First-principles data

PH2 adsorbed on Al/Ir-terminated IrAl(110) was studied in rev-vdW-DF2, where its net adsorbate charge (Bader partitioning of the electron density) equals 0.04 e, its adsorption-induced work function shift Δφ for a surface area of 1.02 nm² per adsorbate equals -0.37 eV and its highest-frequency harmonic mode of the adsorbate equals 2293 1/cm.

Within rev-vdW-DF2, CH3CH on the γ-TiAl(110) surface terminated by Al is found to have a net adsorbate charge (Bader partitioning of the electron density) of -1.46 e, an adsorption-induced work function shift Δφ for a surface area of 1.37 nm² per adsorbate of -0.22 eV and a highest-frequency harmonic mode of the adsorbate of 3011 1/cm.

butanal adsorbed on bare W(110) (coverage 0.88 per nm², intact) was studied in r²SCAN+rVV10, where its Bader net charge on the adsorbed molecule or its fragments equals -1.06 e and its change in surface work function due to the adsorbate equals -0.73 eV.

ZrCp(NMe2)3 adsorbed on β-Si3N4(0001) with 6.0 F and 6.0 NH per nm² (coverage 0.67 per nm², intact) was studied in r²SCAN+rVV10, where its Bader net charge on the adsorbed molecule or its fragments equals 0.05 e and its ΔE_vac on adsorption equals -0.10 eV.

Within rev-vdW-DF2, CH2CH adsorbed on Si-terminated IrSi(011) (axes b < a < c) is found to have a net adsorbate charge (Bader partitioning of the electron density) of -1.28 e, an adsorption-induced work function shift Δφ for a surface area of 1.57 nm² per adsorbate of -0.14 eV and a highest-frequency harmonic mode of the adsorbate of 3006 1/cm.

Within rev-vdW-DF2, Ru(C2H5)Cp(CO)2 adsorbed on Ru(0001) precovered with 7.5 H per nm² (1.59 nm² cell) is found to have a net adsorbate charge (Bader partitioning of the electron density) of -0.81 e, a ΔΦ (after minus before adsorption) of -0.87 eV and a highest-frequency harmonic mode of the adsorbate of 3172 1/cm.

cyclo[C(CH2CH3)CH2CH2CH2CHCH](ads) on Mo(110) was studied in rev-vdW-DF2, where its net adsorbate charge (Bader partitioning of the electron density) equals -0.92 e, its adsorption-induced work function shift Δφ for a surface area of 1.12 nm² per adsorbate equals -1.03 eV and its highest-frequency harmonic mode of the adsorbate equals 3011 1/cm.

Within rev-vdW-DF2, Mo(HBr)NBr2* on the Mo/N-terminated β-Mo2N(001) surface (remark: a bond is so stretched that an adsorbate may be little more than its pieces; some starts fell apart, so it may be short-lived) is found to have a net adsorbate charge (Bader partitioning of the electron density) of -0.94 e, an adsorption-induced work function shift Δφ for a surface area of 1.08 nm² per adsorbate of 0.01 eV and a highest-frequency harmonic mode of the adsorbate of 1655 1/cm.